First-principles data

| Formula | Space group | Case | Functional | Result |
|---|---|---|---|---|
| (001)-oriented ordered Hf0.5Zr0.5O2 surface | P2_1 | film 5.2 angstroms in thickness | PBE0@PBE | CBM depth below vacuum 1.04 eV |
| AlPb | C2/m | - | BLYP | density of states within about 0.2 eV of the Fermi energy 0.430 states/eV per atom; mean Fermi speed 11.14 10⁵ m/s |